transition-state theory on optB88-vdW//r2SCAN+rVV10 run on β-Si3N4(0001) with 6.0 OH and 6.0 NH per nm², bis(acetylacetonato)dioxomolybdenum adsorbed, 1.50 nm² cell (remark: not checked against measurements; the slab has a lower form) finished: k_B T² d ln k_des/dT for molecular desorption at 250 °C = 1.46 eV, log10(k_des/s⁻¹) for molecular desorption at 150 °C = 2.1, log10(k_des/s⁻¹) for molecular desorption at 250 °C = 5.5, log10(k_des/s⁻¹) for molecular desorption at 350 °C = 7.7, log10(k_des/s⁻¹) for molecular desorption at 450 °C = 9.3
DFT (r2SCAN) run on the hcp Ru(0001) / 7 atomic planes of Ta-terminated rock-salt TaN(111) / 3 atomic planes of hcp Ru(0001) / fcc Cu(111) junction, listed from the bottom up, matched at 12:9:12:13 surface cells, strained by up to 1.4%, each crystal's close-packed rows turned from the last one's by 30° then 30° then 16° (remark: this method missed its lab check; an idealized interface; a lower structure may exist) finished: work of adhesion W_ad between the bottom Ru layer and the TaN = 5.86 J m⁻², work of adhesion (between the TaN and the Ru) = 5.74 J/m², thermodynamic work of adhesion, Ru/upper Cu interface = 3.39 J m⁻²
r2SCAN on HSE06 geometries run on α-quartz SiO2 [P3221], interstitial C, charge +1, spin 1/2, about C1 symmetry, nucleus: O with 2 Si at 1.58 to 1.63 Å, 3.67 Å from the atom with the most spin (remark: a lower, rearranged state exists) finished: eQV_zz/h at the ¹⁷O nucleus = -4.53 MHz, Voronoi spin population of the atom = 0.019 electrons
DFT (r2SCAN) run on •Si≡O_3 centre near the Si(001)/SiO2 interface (model 4), 3.3 Å into the amorphous SiO2 from interface 1 (remark: one site in one model; its depth differs with its charge; the same calculation in HSE06 missed its lab check) finished: thermodynamic transition level ε(+1/0) relative to the Si valence band maximum = 0.47 eV